HSE06 run on LaCrCl₂F₄ (space group #139), +2% (001) biaxial strain finished: maximum site-projected spin moment = 2.602 μ_B
PBEsol run on Zr3Co3Zn2Hg (space group Ama2), Pm order with 67% unlike pairs finished: ΔH_f = -0.28 eV/atom
PBEsol run on CsTiI3 (space group P63/mmc), -1% biaxial strain in the (10-10) plane finished: average volume per atom = 36.2 Å^3/atom
MACE-MPA-0 (machine-learned potential) run on HfMo3W2N6 (space group P3m1) finished: average volume per atom = 10.3 Å^3/atom